Calculated properties

crystal, system, method, remark, result
H-H bond scission in adsorbed H2 to give 2 H* on Rh(111), -, optB88-vdW//rev-vdW-DF2, not checked against measurements, reaction energy (each species adsorbed separately) -0.53 eV
*CH3NC(CH3)NCH2 → *CH3NC(CH3)NCH + *H on the Co/Si-terminated CoSi(100) facet, -, rev-vdW-DF2, not checked against measurements, reaction energy (each species adsorbed separately) 0.49 eV
SiCl3OH* dissociation to SiCl3* and OH* on the silicon-terminated hexagonal MoSi2(10-11) surface, -, RPBE//rev-vdW-DF2, not checked against measurements, reaction energy (each species adsorbed separately) 0.01 eV
m-HfO2(-111) fluorinated to 18.3 F per nm², "ligand transfer F* + AlCl(CH3)2 → CH3* + AlFCl(CH3), which hands CH3 to a top Hf atom (originally bonded to 5 F and 3 O; already with 1 CH3 in place of as many F), surface area of 1.31 nm² per cell", HSE06-D3(BJ)//r2SCAN+rVV10, "not checked against measurements; a surface atom is also pulled from its site; the starting surface has a lower form; the surface is metastable, as it has a lower form", "reaction energy (from the separated reactants to the adsorbed products, before desorption) -1.32 eV"
elementary step ScI3* + H* → ScI2* + HI* on Al/Sc-terminated Al3Sc(111), -, RPBE//rev-vdW-DF2, this method puts whole depositions too far uphill, reaction energy (each species adsorbed separately) 2.27 eV
fluorine-terminated silicon (110) with one Si-F bond per top-layer atom, "etch step (*Si)SiF3 → *SiF + SiF2(g) (SiF2 leaving; once the site has reacted with 2 F2), simulation cell of 1.25 nm²", HSE06-D3(BJ)//r2SCAN+rVV10 with a CCSD(T) cluster correction, r2SCAN+rVV10 missed its lab check on desorption; may include the relief of strain in an etched pit, reaction energy (to the separated products) 1.02 eV; desorption energy of the gaseous product 0.17 eV
acac* → CH3C(O)CHC(CH2)O* + H* on the Mo(321) surface, acac: acetylacetonate, optB88-vdW//rev-vdW-DF2, not checked against measurements, reaction energy (each species adsorbed separately) -0.58 eV
*AlH(CH3)F → *Al(CH3)F + *H on the Al/Rh-terminated RhAl(110) facet, -, rev-vdW-DF2, this method puts whole depositions too far uphill, reaction energy (each species adsorbed separately) 0.03 eV
reaction Cu(iPr-amd)* → Cu(CH3CH(CH2)NC(CH3)NCH(CH3)CH3)* + H* on Al-terminated θ-CuAl2(001), "iPr-amd: N,N'-diisopropylacetamidinate", r2SCAN+rVV10//rev-vdW-DF2, this method puts whole depositions too far uphill, reaction energy (each species adsorbed separately) 0.29 eV
elementary step NH* + O* → OH* + N* on CoSi2(111) with Si termination, -, RPBE//rev-vdW-DF2, not checked against measurements; the surface itself rearranges, reaction energy (each species adsorbed separately) 0.54 eV
Nb(110) with a terrace F coverage of 3.3 nm⁻², "etch step *NbF + *F → NbF2(g) (the Nb is an adatom, and takes F from the terrace), surface area of 1.23 nm² per cell", rev-vdW-DF2//r2SCAN+rVV10, not checked against measurements; the open-shell product is less sure, reaction energy (to the separated products) 4.09 eV; desorption energy of the gaseous product 3.56 eV; desorption energy of the gaseous product (from its lowest adsorbed form found) 4.47 eV
the reaction CH3NCH* → CH3NC* + H* on Si-terminated C49-TiSi2(021) (axes a < c < b), -, RPBE//rev-vdW-DF2, not checked against measurements, reaction energy (each species adsorbed separately) 0.53 eV
CH3C(C)CHC(C)CH3* dissociation into CH3C(C)CH* and CH3CC* on Ru(0001) with 2.0 preadsorbed CN per nm², in-plane cell area 1.02 nm², optB88-vdW//rev-vdW-DF2, not checked against measurements, reaction energy (each species adsorbed separately) 0.60 eV
amorphous Si3N4 with surface densities of 4.3 NH2 and 4.3 NH per nm², "reaction N-H* + AsH3 → N-AsH2* + H2, A = 1.16 nm² per cell", HSE06-D3(BJ)//r2SCAN+rVV10, not checked against measurements; its edge-sharing tetrahedra may be unusually reactive; one patch of a glass that a learned potential made; the slab has a lower form, reaction energy (from the separated reactants to the adsorbed products) 0.20 eV; reaction energy (from the separated reactants to the separated products) 0.34 eV; desorption energy of the gaseous product 0.14 eV
"methyl-terminated amorphous SiO2 with residual OH (2.8 Si-CH3 and 1.4 OH per nm²), a model of SiOCH", "reaction O-[C3H9Si]* + Si2Cl6 → O-Si(SiCl3)Cl2* + [C3H9Si]Cl at a full inhibitor layer of (dimethylamino)trimethylsilane (bound by SiMe3(NMe2) + H* → SiC3H9* + C2H7N; 0.7 per nm²), A = 1.45 nm² per cell", HSE06-D3(BJ)//r2SCAN+rVV10, not checked against measurements; one patch of a glass that a learned potential made; the slab may have a lower form, reaction energy (from the separated reactants to the adsorbed products) -0.76 eV; reaction energy (from the separated reactants to the separated products) -0.42 eV
GaN(0001) surface with spectator H adatoms away from the reaction site, "reaction In(CH3)3(g) + NH2* → NH(In(CH3)2)* + CH4(g) (exchange with a surface group; the two bonds swap partners) at a surface Ga atom, H on 3 of every 4 surface atoms, including a neighbouring Ga, 1.05 nm² slab cell", RPBE//r2SCAN+rVV10, not checked against measurements; the surface rearranged as it relaxed, "reaction energy (from the separated reactants to the separated products) -0.02 eV; reaction energy (from the separated reactants to the adsorbed products, before desorption) 0.34 eV; desorption energy of the gaseous product -0.36 eV"